Task: estimate the DFT (r2SCAN) result for CoPt8 (space group #139) (+1.5% biaxial strain in the (001) plane).
Answer: cell volume per atom 15.1 Å^3/atom

Q: What does DFT (r2SCAN) give for ordered SrMgAg2Al0.5In1.5 (space group #8)?
A: The cell volume per atom is 24.3 Å^3/atom.

Task: estimate the DFT-PBEsol result for Ir4Ni (space group #166) (-1% biaxial strain in the (0001) plane).
Answer: cell volume per atom 13.2 Å^3/atom

Task: estimate the DFT-PBEsol result for ordered Na0.5K0.5Se0.5S0.5 (space group #156).
Answer: cell volume per atom 27.8 Å^3/atom

Q: What does DFT (LDA) give for Zr2Sn (space group #139)?
A: The cell volume per atom is 21.2 Å^3/atom.

Q: What does OFR2 give for Zr2AgGa (space group P4/mmm)?
A: The cell volume per atom is 18.7 Å^3/atom.

Q: What does hybrid DFT (HSE06) give for delafossite PdCoO2 (space group #166)?
A: The cell volume per atom is 10.2 Å^3/atom.

Q: What does SevenNet-0 (machine-learned potential) give for Mn2FeSn3 (space group #65)?
A: The cell volume per atom is 18.8 Å^3/atom.